Calculated properties

| Crystal | Symmetry | Method | me* [m_0] |
|---|---|---|---|
| CdNaO2Tl | C2/m, monoclinic | PBEsol | 0.29 |
| ordered Rb0.5Cs0.5ZnAs | P-3m1, trigonal | TASK | 0.11 |